DFT results

Cl2HK3 (P-3m1, trigonal), keeping the Rb3HCl2 lattice / HSE06+BSE / exciton binding energy (lowest direct state) 1.538 eV / E_opt (first bright exciton) 3.168 eV / BSE refractive index at 589 nm 1.800
F6InNa2Tl (R3, rhombohedral), sheared by +4.5% between the [0001] and [11-20] axes / HSE06+BSE / exciton binding energy (lowest direct state) 1.288 eV / E_opt (first bright exciton) 4.179 eV / BSE refractive index at 589 nm 1.742
MoO8WZr (P3m1, trigonal) / HSE06+BSE / exciton binding energy (lowest direct state) 1.314 eV / E_opt (first bright exciton) 3.668 eV / BSE refractive index at 589 nm 2.063
Ba2LaO6Ta (R-3, rhombohedral) / HSE06+BSE (remark: doubtful) / exciton binding energy (lowest direct state) 0.669 eV / BSE refractive index at 589 nm 2.190